Simulation summary

Mo3TiN4 (space group P-3m1); PBEsol; arithmetic mean of the Voigt and Reuss shear moduli 224.1 GPa; Young's modulus (Voigt–Reuss–Hill average) 556.1 GPa; C11 613.4 GPa; C12 211.7 GPa; C13 200.8 GPa; C33 776.4 GPa
Ru2CaSb2 (space group I4/mmm); r2SCAN; electron-phonon resistivity at 300 K 23.0 μΩ·cm
PdV2BaO8 (space group P-3); vdW-DF2; ΔH_f -2.37 eV per atom
YNi2GeSb (space group Fmm2); r2SCAN; electronic density of states near the Fermi level (within about 0.4 eV) 0.517 states/eV per atom; highest Gamma-point phonon wavenumber of the calculated cell 263.4 cm⁻¹
Al6N5P (space group P31m), +2.4% (0001) biaxial strain; PET-OMAD-S (machine-learned potential); strain energy per atom 15.17 meV/atom; half-trace of the in-plane stress tensor (compression negative) 8.429 GPa
Hg2GeTe4 (space group I-4), [001]–[100] shear strain: +3.38%; PBEsol (remark: without LO-TO splitting); top zone-centre optical mode 226 cm⁻¹
Sn3Ag (space group P4/mmm); PBEsol (remark: without LO-TO splitting); top zone-centre optical mode 107 cm⁻¹
HgCd3Te4 (space group I-42m); PBEsol; B_0 42 GPa
Cu2BeSiS4 (space group I-42m), +3% (100) biaxial strain; r2SCAN; strain energy per atom 11.03 meV/atom; half-trace of the in-plane stress tensor (compression negative) 3.446 GPa
Rh2VTa (space group P4/mmm); HSE06; calculated bandgap 0.00 eV
TiInSb (space group P4/nmm); r2SCAN; volume per atom 21.8 Å³/atom
ordered Ga0.5Al1.5NP (space group Pm); PBEsol; average electron effective mass 0.24 mₑ